{"compound": "CuPt2", "space_group": "P-3m1, no. 164", "system": "(0001) facet", "method": "RPBE", "remark": "on (0001), next to Pt", "RPBE dissociative adsorption energy of H2 (adjacent fragments) [eV]": -0.30}
{"compound": "BiMnZn", "space_group": "P2_1/m, no. 11", "method": "r²SCAN", "crystallographic density Dx [g/cm³]": 8.84, "signed distance to the hull of all other phases (positive above) [meV per atom]": 87, "cohesion energy [eV/atom]": 2.31, "total density of states (TDOS) at EF [per eV per atom]": 0.41}
{"compound": "Bi11MnF36", "space_group": "C2", "method": "r2SCAN0", "calculated bandgap [eV]": 5.23}
{"compound": "aluminum arsenite", "space_group": "R-3, no. 148", "system": "neutral Al vacancy, Al-rich chemical potentials", "method": "r²SCAN", "E_form [eV]": 11.47}
{"compound": "Co4Fe5Ge", "space_group": "C2/m, no. 12", "method": "r²SCAN", "ΔE for the lowest-energy site swap of two unlike atoms [eV]": 0.00}
{"compound": "AsCd2Ge2P3", "space_group": "C2, no. 5", "system": "Li interstitial defect", "method": "a hydrogen-like model (on r2SCAN's band mass)", "remark": "a hydrogen-like estimate", "donor ionization energy [eV]": 0.01, "depth of the deepest CTL from the closest band edge [eV]": 0.01}
{"compound": "NbNiTe5", "space_group": "Cmcm, no. 63", "method": "r2SCAN+rVV10", "elongation ratio of the Wulff shape": 1.12, "equilibrium crystal shape (ECS) flatness": 3.02, "Wulff area fraction of the main facet family [%]": 54, "mean surface energy of the equilibrium morphology [J m-2]": 0.40, "formation energy of a 5 nm nanoparticle [eV/atom]": -0.272, "ECS sphericity": 0.75}
{"compound": "Cu8Ga7NbO16", "space_group": "P1, no. 1", "method": "HSE", "calculated direct band gap [eV]": 2.00}
{"compound": "Hf5N4Sc", "space_group": "C2/m, no. 12", "method": "r²SCAN", "crystallographic density Dx [g/cm³]": 11.90, "signed distance to the hull of all other phases (positive above) [meV per atom]": 78, "cohesion energy [eV/atom]": 7.09, "total density of states (TDOS) at EF [per eV per atom]": 0.33}
{"compound": "AuInNd", "space_group": "P-62m, no. 189", "method": "r²SCAN", "remark": "4f levels left out", "calculated bandgap [eV]": 0.00}
{"compound": "O3Rb3Y", "space_group": "C2/m, no. 12", "system": "(110) facet", "method": "r²SCAN", "specific surface energy [J m-2]": 0.34}
{"compound": "Cd7Mg8O16Pb", "space_group": "P-1, no. 2", "method": "a learned potential, harmonic, on a structure that the potential relaxed and DFT didn't", "lowest zone-center optical phonon frequency (MLIP, imaginary shown as negative) [1/cm]": 81, "highest zone-centre mode wavenumber from an ML force field neglecting LO/TO splitting [1/cm]": 543, "MLIP-predicted frequency of the softest cell-doubling mode (negative for an unstable mode) [1/cm]": 62, "wavenumber of the largest imaginary mode from a machine-learned force field (written as negative, 0 if absent) [1/cm]": 0, "maximum phonon frequency (machine-learning potential) [1/cm]": 627, "average phonon frequency from a machine-learning interatomic potential [1/cm]": 297}
{"compound": "Ge4Li4Pr3", "space_group": "Immm, no. 71", "system": "(121) facet", "method": "r²SCAN", "remark": "perhaps lowered by a distortion", "specific surface energy [J m-2]": 1.01}
{"compound": "BaGeMg3N4", "space_group": "P-1, no. 2", "method": "HSE", "V/N [Å3/atom]": 13.5}
{"compound": "Ag3Al8Cu4LiTe16", "space_group": "I-4, no. 82", "system": "(101) facet", "method": "r²SCAN", "remark": "may be polar", "specific surface energy [J m-2]": 0.54}
{"compound": "Ba3NaO6Pd", "space_group": "R-3c, no. 167", "method": "r²SCAN", "max. atomic moment [Bohr magnetons]": 0.27, "μ_0M_s [T]": 0.07, "absolute value of the spin polarization at EF [%]": 98, "energy gain of the FM state over the most stable alternative spin configuration [meV per magnetic atom]": 18}